DFT results

HSE06 + SOC run on Cd0.1875Mg0.8125S0.6875Te0.3125/Hg0.375Zn0.0625Mg0.5625Se, coherently strained to (001)-oriented Cd0.375Mg0.625Se finished: conduction-band offset (Hg0.375Zn0.0625Mg0.5625Se minus Cd0.1875Mg0.8125S0.6875Te0.3125) = -1.05 eV, valence-band offset (Cd0.1875Mg0.8125S0.6875Te0.3125 minus Hg0.375Zn0.0625Mg0.5625Se) = 0.198 eV, computed Eg(Cd0.1875Mg0.8125S0.6875Te0.3125) = 2.54 eV, computed Eg(Hg0.375Zn0.0625Mg0.5625Se) = 1.69 eV
HSE06 + SOC run on Ga0.8125In0.1875N/GaN, coherently strained to (0001)-oriented GaN finished: conduction-band offset (GaN minus Ga0.8125In0.1875N) = 0.532 eV, computed Eg(In0.1875Ga0.8125N) = 2.39 eV, computed Eg(GaN) = 3.22 eV
HSE06 + SOC run on GaAs/In0.6875Ga0.3125P on GaAs(001) finished: conduction-band offset (In0.6875Ga0.3125P minus GaAs) = -0.00774 eV, valence-band offset (GaAs minus In0.6875Ga0.3125P) = 0.374 eV, computed Eg(GaAs) = 1.30 eV, computed Eg(In0.6875Ga0.3125P) = 1.67 eV
a dielectric-dependent hybrid + SOC run on BiSc0.25Al0.75O3/LaAlO3, coherently strained to (001)-oriented Sr0.5Pb0.5Ti0.75Ge0.25O3 (remark: this method failed a lab check: barrier for electrons) finished: conduction-band offset (LaAlO3 minus BiSc0.25Al0.75O3) = 1.54 eV
HSE06 + SOC run on GaSb/In0.625Al0.1875Ga0.1875As0.875Sb0.125, coherently strained to (001)-oriented GaSb finished: conduction-band offset (In0.625Al0.1875Ga0.1875As0.875Sb0.125 minus GaSb) = -0.641 eV, valence-band offset (GaSb minus In0.625Al0.1875Ga0.1875As0.875Sb0.125) = 0.474 eV, computed Eg(GaSb) = 0.589 eV, computed Eg(In0.625Al0.1875Ga0.1875As0.875Sb0.125) = 0.422 eV
HSE06 + SOC run on Ga0.5Al0.5Sb/AlSb0.9375As0.0625, coherently strained to (001)-oriented Ga0.5Al0.5Sb finished: conduction-band offset (AlSb0.9375As0.0625 minus Ga0.5Al0.5Sb) = 0.0635 eV, valence-band offset (Ga0.5Al0.5Sb minus AlSb0.9375As0.0625) = 0.265 eV, computed Eg(Al0.5Ga0.5Sb) = 1.19 eV, computed Eg(AlAs0.0625Sb0.9375) = 1.52 eV
a dielectric-dependent hybrid + SOC run on SrSn0.5Ti0.5O3/KTaO3 on GdScO3(001) (remark: this method failed a lab check: barrier for electrons) finished: conduction-band offset (KTaO3 minus SrSn0.5Ti0.5O3) = -1.30 eV
HSE06 + SOC run on Si0.625Ge0.25Sn0.125/Si0.875Ge0.09375Sn0.03125, coherently strained to (001)-oriented Ge finished: conduction-band offset (Si0.875Ge0.09375Sn0.03125 minus Si0.625Ge0.25Sn0.125) = -0.331 eV, valence-band offset (Si0.625Ge0.25Sn0.125 minus Si0.875Ge0.09375Sn0.03125) = 0.127 eV, computed Eg(Si0.625Ge0.25Sn0.125) = 0.744 eV, computed Eg(Si0.875Ge0.09375Sn0.03125) = 0.541 eV
HSE06 + SOC run on Ge0.90625Si0.09375/Hg0.125Zn0.6875Cd0.1875S, coherently strained to (110)-oriented GaAs (remark: this method failed a lab check: barrier for electrons) finished: conduction-band offset (Hg0.125Zn0.6875Cd0.1875S minus Ge0.90625Si0.09375) = -0.378 eV
HSE06 + SOC run on In0.5625Al0.3125Ga0.125P/Ge on Ge(110) (remark: this method failed a lab check: barrier for electrons) finished: conduction-band offset (Ge minus In0.5625Al0.3125Ga0.125P) = -0.231 eV
HSE06 + SOC run on GaP0.25As0.75/Al0.25Ga0.75As0.375P0.625, coherently strained to (001)-oriented GaAs finished: conduction-band offset (Al0.25Ga0.75As0.375P0.625 minus GaP0.25As0.75) = 0.0213 eV, valence-band offset (GaP0.25As0.75 minus Al0.25Ga0.75As0.375P0.625) = 0.248 eV, computed Eg(GaAs0.75P0.25) = 1.51 eV, computed Eg(Al0.25Ga0.75As0.375P0.625) = 1.78 eV
HSE06 + SOC run on Al0.625Ga0.375As/GaAs0.625P0.0625Sb0.3125 on AlAs(001) finished: conduction-band offset (GaAs0.625P0.0625Sb0.3125 minus Al0.625Ga0.375As) = -0.198 eV, valence-band offset (Al0.625Ga0.375As minus GaAs0.625P0.0625Sb0.3125) = -0.773 eV, computed Eg(Al0.625Ga0.375As) = 1.96 eV, computed Eg(GaAs0.625P0.0625Sb0.3125) = 0.990 eV